DFT results

1. amorphous HfO$_2$ surface with an OH density of 6.7 nm⁻², reaction O-H* + HfCp(NMe2)3 → O-Hf(C5H5)(NMe2)2* + HNMe2 (HfCp(NMe2)3 = (cyclopentadienyl)tris(dimethylamido)hafnium) at a full inhibitor layer of 1,2,4-triazole (bound by triazole + OH* → C2H2N3* + H2O; 4.2 per nm²), less one molecule per cell,, slab cell with a surface area of 1.19 nm²: ωB97M-V//r2SCAN+rVV10 (remark: not checked against measurements; a surface atom is drawn up, over an unknown barrier; from a constrained structure, not a true saddle; one patch of a glass that a learned potential made; the top may be a constrained point on the way into the layer) ΔE‡ relative to the separated reactants 0.15 eV, ΔE$_{TS}$ = E$_{TS}$(with inhibitor) − E$_{TS}$(without inhibitor), best site on each surface 1.95 eV
2. clean TiN (100) facet, reaction Ru(tmm)(CO)3 → Ru(tmm)(CO)2* + CO* (Ru(tmm)(CO)3 = tricarbonyl(trimethylenemethane)ruthenium) at a full inhibitor layer of benzaldehyde (bound by benzaldehyde → benzaldehyde*; 2.2 per nm²), less one molecule per cell,, cell footprint 1.78 nm², gas pressure set to 10 Pa: transition-state theory on rev-vdW-DF2//r2SCAN+rVV10 (remark: not checked against measurements; a higher saddle may lie on the way; from a constrained structure, not a true saddle; with estimated vibrations) Arrhenius parameter E$_a$ for the rate constant from the adsorbed state at 250 °C 0.84 eV, log10 of the first-order rate constant for reaction of the adsorbed species, in s⁻¹, at 250 °C 5.0, log k$_b$ (base 10, backward reaction, s⁻¹) at 250 °C 7.0, log10(r$_{fwd}$ / s⁻¹) per site at 250 °C, reverse reaction neglected -2.9
3. pristine Pt(111), reaction [C4H7O]* + MoCl5 → Cl* + [C4H7O]MoCl4* at a full inhibitor layer of butanal (bound by butanal → C4H7O* + ½ H2; 5.4 per nm²), slab cell with a surface area of 1.67 nm²: r2SCAN+rVV10 (remark: not checked against measurements; the reference layer relaxed to a lower form) energy of the adsorbed products relative to the separated reactants 0.23 eV
4. bare Cu(111), dicarbonyl(cyclopentadienyl)cobalt adsorbed, 0.88 nm² cell, gas at 10 Pa: transition-state theory on optB88-vdW//r2SCAN+rVV10 (remark: not checked against measurements; a structure isn't fully relaxed) log₁₀ of the equilibrium fractional surface coverage of the undissociated molecule at 250 °C, reactions excluded -4.9
5. pristine Rh(111), tricarbonyl(trimethylenemethane)ruthenium adsorbed on a full inhibitor layer of (dimethylamino)trimethylsilane (bound by SiMe3(NMe2) → SiC5H14N* + ½ H2; 2.0 per nm²), cell footprint 0.99 nm², gas pressure set to 10 Pa: transition-state theory on r2SCAN+rVV10 (remark: not checked against measurements; r2SCAN+rVV10's magnetism here may be an artefact; with estimated vibrations) log₁₀ of the equilibrium fractional surface coverage of the undissociated molecule at 250 °C, reactions excluded -6.8
6. model SiOCH: methylated a-SiO$_2$, 2.8 Si-CH$_3$ nm⁻², 1.4 OH nm⁻², bis(N,N'-diisopropylacetamidinato)manganese adsorbed on a full inhibitor layer of (dimethylamino)trimethylsilane (bound by SiMe3(NMe2) + H* → SiC3H9* + C2H7N; 0.7 per nm²), slab cell with a surface area of 1.45 nm²: ωB97M-V//r2SCAN+rVV10 (remark: not checked against measurements; one patch of a glass that a learned potential made; the slab may have a lower form) molecular adsorption energy (negative if bound) -1.13 eV
7. amorphous WO$_3$, OH coverage 4.1 nm⁻² (native WOx model), reaction C4H10O3P* + H2O → BuPO3H2 + OH* at a full inhibitor layer of butylphosphonic acid (bound by BuPO3H2 + OH* → PC4H10O3* + H2O; 1.4 per nm²), cell footprint 1.46 nm², gas pressure set to 10 Pa: transition-state theory on HSE06-D3(BJ)//r2SCAN+rVV10 (remark: r2SCAN+rVV10 missed its lab check on layers' densities and losses; an approximate top, which may be no true saddle; an unconfirmed saddle; one patch of a glass that a learned potential made; with estimated vibrations) Arrhenius parameter E$_a$ for the rate constant from the adsorbed state at 250 °C 1.98 eV, log10 of the first-order rate constant for reaction of the adsorbed species, in s⁻¹, at 250 °C -3.9, log k$_b$ (base 10, backward reaction, s⁻¹) at 250 °C 1.2, log10 of the reactive uptake coefficient at 250 °C -15.4
8. hydroxylated monoclinic ZrO2(-111), with 4.5 bridging OH per nm², reaction [C4H9S]* + Zr(NMe2)4 → NMe2* + [C4H9S]Zr(NMe2)3 (Zr(NMe2)4 = tetrakis(dimethylamido)zirconium) at a full inhibitor layer of butanethiol (bound by BuSH + OH* → C4H9S* + H2O; 3.0 per nm²), 1.33 nm² cell, gas at 10 Pa: transition-state theory on HSE06-D3(BJ)//r2SCAN+rVV10 (remark: not checked against measurements; no saddle was found; the adsorbed product is only the whole precursor, with a bridging ligand; the products lie above the transition state; with estimated vibrations) base-10 logarithm of the per-site net rate in s⁻¹ at 150 °C, assuming no competing reactions -6.5, base-10 logarithm of the per-site net rate in s⁻¹ at 250 °C, assuming no competing reactions -4.5, base-10 logarithm of the per-site net rate in s⁻¹ at 350 °C, assuming no competing reactions -3.2
9. bare Co(0001), trichloro(cyclopentadienyl)hafnium adsorbed, 0.84 nm² cell, gas at 10 Pa: transition-state theory on rev-vdW-DF2//r2SCAN+rVV10 (remark: this method missed its lab check on desorption) log₁₀ of the equilibrium fractional surface coverage of the undissociated molecule at 250 °C, reactions excluded 0.0
10. pristine W(110), reaction MoCl5 → MoCl4* + Cl* at a full inhibitor layer of acetone (bound by acetone → C3H5O* + ½ H2; 4.7 per nm²), cell footprint 1.48 nm², gas pressure set to 10 Pa: transition-state theory on optB88-vdW//r2SCAN+rVV10 (remark: not checked against measurements; an unconfirmed saddle; each molecule is taken to wait as the bound ion; the adsorbed precursor is ionized, so this holds only at about one per cell; the inhibitors move aside, over an unknown barrier; with estimated vibrations) log10 of the first-order rate constant for reaction of the adsorbed species, in s⁻¹, at 400 °C 7.5
11. pristine Ru(0001), reaction [C8H18O3P]H* + Ru(EtCp)2 → [C8H18O3P]Ru(EtCp)* + EtCpH (Ru(EtCp)2 = bis(ethylcyclopentadienyl)ruthenium) at a full inhibitor layer of octylphosphonic acid (bound by OctPO3H2 → PC8H18O3* + ½ H2; 5.7 per nm²), less one molecule per cell,, cell footprint 1.57 nm², gas pressure set to 10 Pa: transition-state theory on optB88-vdW//r2SCAN+rVV10 (remark: not checked against measurements; a higher saddle may lie on the way; a product has no bond to the surface, and might desorb; an inhibitor lifts off the surface, over an unknown barrier; an unconfirmed saddle; the product can fall back, so it assumes a further step that takes 1 s; the reference layer relaxed to a lower form; the separated products may be too high; with estimated vibrations) base-10 logarithm of the per-site net rate in s⁻¹ at 150 °C, assuming no competing reactions -32.9, base-10 logarithm of the per-site net rate in s⁻¹ at 250 °C, assuming no competing reactions -29.3, base-10 logarithm of the per-site net rate in s⁻¹ at 350 °C, assuming no competing reactions -24.4
12. amorphous MoO3 with 4.1 OH per nm² (a model of molybdenum's native oxide), carrying the product of O-H* + MoO2(acac)2 → O-MoO2(acac)* + Hacac, reaction MoO2(acac)* + H2 → (MoO2(acac)·H2)* (with its H-H bond parted), cell footprint 1.46 nm², gas pressure set to 10 Pa: transition-state theory on optB88-vdW//r2SCAN+rVV10 (remark: not checked against measurements; from a constrained structure, not a true saddle; one patch of a glass that a learned potential made; the precursor's own reaction is doubtful; with estimated vibrations) Arrhenius parameter E$_a$ for the rate constant from the adsorbed state at 250 °C 1.85 eV, log10 of the first-order rate constant for reaction of the adsorbed species, in s⁻¹, at 250 °C -6.6, log k$_b$ (base 10, backward reaction, s⁻¹) at 250 °C -1.6, log10 of the reactive uptake coefficient at 250 °C -18.6